crystal	case	method	remark	result
aqueous oxidation of the Si-Si bond of Si(OH)3-SiH3 (a cluster model of silicon) by H2O2 with H3O⁺	3 more explicit waters, c(etchant) = 1 mol/L, etchant preassembled, oxidation in multiple steps	r2SCAN-D4/SMD//B3LYP-D4	this method missed its lab check	maximum Gibbs energy rise from the reactants or any minimum to a later transition state at 25 °C 60.9 kJ/mol; base-10 logarithm of the per-bond Eyring rate in s⁻¹ at 25 °C and a pre-associated etchant concentration of 1 mol L⁻¹ 2.1
the aqueous cleavage of the Si-O bond of Si(OH)3-OSi(OH)3 (a cluster model of SiO2) by water (helped by ethylenediamine)	3 further explicit waters, etchant at 1 mol/L, associative path	LC-ωPBE-D3(BJ)/SMD//B3LYP-D4	this method missed its lab check	maximum Gibbs energy rise from the reactants or any minimum to a later transition state at 25 °C 45.5 kJ/mol; log10 k (Eyring, per bond, k in s⁻¹, 25 °C, 1 M etchant) 4.8
aqueous Ti-O scission with HCl as the etching species (Ti(OH)3-OTi(OH)3 cluster for TiO2)	explicit solvation by 3 extra waters, 1 molar etchant in preassociated form, bond from metal to entering group formed first	LC-ωPBE-D3(BJ)/SMD//B3LYP-D4	this method missed its lab check; the metal has fewer neighbors than in many solids, so may react far more easily than its film; the metal may hold too few waters; ωB97M-V's barriers on metals are below measured ones; forms with a further bridge, which can be much lower, were left out	maximum Gibbs energy rise from the reactants or any minimum to a later transition state at 25 °C 51.8 kJ/mol; base-10 logarithm of the per-bond Eyring rate in s⁻¹ at 25 °C and a pre-associated etchant concentration of 1 mol L⁻¹ 3.7
the aqueous cleavage of the Hf-N bond of Hf(OH)3-NH2 (a cluster model of the oxidised surface of a nitride of Hf) by acid hydrolysis with H3O⁺	3 further explicit waters, etchant at 1 mol/L, hydrolysis	ωB97M-V/C-PCM//B3LYP-D4	this method missed its lab check; the metal has fewer neighbors than in many solids, so may react far more easily than its film; the metal may hold too few waters; ωB97M-V's barriers on metals are below measured ones	maximum Gibbs energy rise from the reactants or any minimum to a later transition state at 25 °C 69.6 kJ/mol; log10 k (Eyring, per bond, k in s⁻¹, 25 °C, 1 M etchant) 0.6